Crystal & Case & Theory & Remark & Result \\
\hline
amorphous Ga-Zn oxide (Ga:Zn = 1:5) & Zn atom (bonded to 4 O at 1.98 to 2.04 Å) (the lower in coupling of 2 such), defect-free, quenched sample 6 & HSE06 on r2SCAN geometries & such values missed their lab check; a learned potential made the glass & ⁶⁷Zn NMR quadrupolar coupling parameter C_Q 22.2 MHz \\
amorphous indium gallium zinc oxide with an atomic ratio of In:Ga:Zn = 2:1:3 & Zn atom (with a share of the trapped electrons; neighbours O at 1.95, 2.04 and 2.11 Å; nearest metal In at 2.71 Å; 4.38 Å from the defect) at an O vacancy holding one H (charge -1; as H on metal; the missing O was bonded to 2 In and 1 Ga; nearest metals Ga at 2.0 Å, In at 2.4 Å, In at 2.4 Å, Zn at 3.1 Å and Ga at 3.1 Å) & r2SCAN & such values missed their lab check; a learned potential made the glass; it may ionize in a larger cell; metals trap two of the electrons, and in HSE06 such forms are almost never as stable as charge +1; includes a lasting rearrangement of the glass; the sign means little, as η is near 1 & ⁶⁷Zn NMR quadrupolar coupling parameter C_Q 15.0 MHz; electric-field-gradient (EFG) asymmetry η 0.89 \\